First-principles data

At the DFT (r2SCAN) level, Na2Cu2HfTe4 in C2/m shows a lowest optical-branch frequency at the BZ center (negative for an imaginary mode) of 27.33 cm-1.
According to DFT (r2SCAN), Al₂BP₃ in No. 156 has a lowest optical-branch frequency at the BZ center (negative for an imaginary mode) of 100.6 cm-1, an average κL at 300 K of 30.39 W/mK, an in-plane (⊥ c) lattice thermal conductivity at 300 K of 28.84 W/mK, a lattice thermal conductivity in the c direction at 300 K of 33.48 W/mK and a directionally averaged lattice thermal conductivity at 300 K without isotope scattering of 30.51 W/mK.
At the DFT (PBEsol) level, Ba2SrTe3 in P-3m1 shows a lowest optical-branch frequency at the BZ center (negative for an imaginary mode) of 56.78 cm-1, an average κL at 300 K of 5.490 W/mK, an in-plane (⊥ c) lattice thermal conductivity at 300 K of 5.460 W/mK, a lattice thermal conductivity in the c direction at 300 K of 5.550 W/mK and a directionally averaged lattice thermal conductivity at 300 K without isotope scattering of 5.622 W/mK.
At the DFT-LDA level, Li₃Ga in No. 225 (under biaxial strain of -3.6% in the (110) plane) shows a lowest optical-branch frequency at the BZ center (negative for an imaginary mode) of 218.9 cm-1.
According to DFT (PBEsol), GaAl3N4 in P3m1 (at 15 GPa) has a lowest optical-branch frequency at the BZ center (negative for an imaginary mode) of 128.7 cm-1, an average κL at 300 K of 180.3 W/mK, an in-plane (⊥ c) lattice thermal conductivity at 300 K of 221.7 W/mK, a lattice thermal conductivity in the c direction at 300 K of 97.51 W/mK and a directionally averaged lattice thermal conductivity at 300 K without isotope scattering of 188.8 W/mK.
At the DFT-LDA level, TiAuGa in No. 216 shows a lowest optical-branch frequency at the BZ center (negative for an imaginary mode) of 191.4 cm-1.
At the BEEF-vdW level, NbRh in No. 123 shows a lowest optical-branch frequency at the BZ center (negative for an imaginary mode) of 150.5 cm-1.
According to PET-OMat-S (machine-learned potential), Mg₂Cd₄Se₅Te in No. 156 has a lowest optical-branch frequency at the BZ center (negative for an imaginary mode) of 20.42 cm-1.
According to DFT (PBEsol), YRu₂GeP in No. 107 has a lowest optical-branch frequency at the BZ center (negative for an imaginary mode) of 130.1 cm-1, a 300 K lattice-scattering resistivity in the basal plane of 20.13 μΩ cm, a phonon-limited resistivity along the c axis at 300 K of 8.187 μΩ cm, an electron-phonon coupling constant λ of 0.250 and an electron mean free path at 300 K of 10.83 nm.
According to rVV10, CrGa₂S₄ in No. 164 (under biaxial strain of +1.5% in the (0001) plane) has a lowest optical-branch frequency at the BZ center (negative for an imaginary mode) of 28.35 cm-1.
According to DFT (PBEsol), In₃Al₃N₂As₄ in No. 156 has a lowest optical-branch frequency at the BZ center (negative for an imaginary mode) of 16.79 cm-1.
According to DFT (PBEsol), SiGe2 in P-3m1 has a lowest optical-branch frequency at the BZ center (negative for an imaginary mode) of 60.24 cm-1, an average κL at 300 K of 45.11 W/mK, an in-plane (⊥ c) lattice thermal conductivity at 300 K of 49.25 W/mK, a lattice thermal conductivity in the c direction at 300 K of 36.84 W/mK and a directionally averaged lattice thermal conductivity at 300 K without isotope scattering of 50.35 W/mK.
At the SG4 level, In2Al2N3As in Cmm2 shows a lowest optical-branch frequency at the BZ center (negative for an imaginary mode) of 82.52 cm-1.
According to MACE-MPA-0 (machine-learned potential), MnFeB2 in Amm2 (+4.5% biaxial strain in the (001) plane) has a lowest optical-branch frequency at the BZ center (negative for an imaginary mode) of 161.0 cm-1.
At the rVV10 level, Ge₅SnS₅Te in No. 156 shows a lowest optical-branch frequency at the BZ center (negative for an imaginary mode) of 21.68 cm-1.
At the DFT (PBEsol) level, NaInSeTe in No. 160 shows a lowest optical-branch frequency at the BZ center (negative for an imaginary mode) of 30.65 cm-1.
At the DFT (r2SCAN) level, Mg2In in Immm shows a lowest optical-branch frequency at the BZ center (negative for an imaginary mode) of 97.40 cm-1.
At the hybrid DFT (HSE06) level, LaNiP in No. 109 (fixed LaNiAs cell) shows a lowest optical-branch frequency at the BZ center (negative for an imaginary mode) of 78.92 cm-1.
At the PET-OMAD-S (machine-learned potential) level, BaLaAg₂Zn₂ in No. 164 shows a lowest optical-branch frequency at the BZ center (negative for an imaginary mode) of 51.29 cm-1.
According to SevenNet-l3i5 (machine-learned potential), V₂Pt₃Zn in No. 123 has a lowest optical-branch frequency at the BZ center (negative for an imaginary mode) of 60.83 cm-1.
At the MACE-MPA-0 (machine-learned potential) level, Au₂AgNiIn₂ in No. 5 shows a lowest optical-branch frequency at the BZ center (negative for an imaginary mode) of 25.68 cm-1.
According to DFT (PBEsol), hafnium diarsenide in No. 129 has a lowest optical-branch frequency at the BZ center (negative for an imaginary mode) of 62.45 cm-1.
At the DFT (PBEsol) level, LaRh₂Zn₃ in No. 191 (ε_[11̄00] = +1%, uniaxial) shows a lowest optical-branch frequency at the BZ center (negative for an imaginary mode) of 85.68 cm-1.
At the hybrid DFT (HSE06) level, ZrTiW₄Mo₆ in No. 12 shows a lowest optical-branch frequency at the BZ center (negative for an imaginary mode) of 120.5 cm-1.